Calculations on Cd on Ga's site next to Si on Ga's site in wurtzite GaN (P63mc) (charge +1, spin 1/2, about C1 symmetry, nucleus: Ga with 4 N at 1.93 to 1.95 Å, 1.95 Å from the atom with the most spin, the lower in isotropic coupling's size of 2 such) with HSE06 hybrid DFT (remark: the isotropic part lacks core polarization) yield a principal ⁶⁹Ga hyperfine value (smallest in size) of -82.5 MHz, a principal ⁶⁹Ga hyperfine value (middle in size) of -85.5 MHz and a principal ⁶⁹Ga hyperfine value (largest in size) of -87.0 MHz.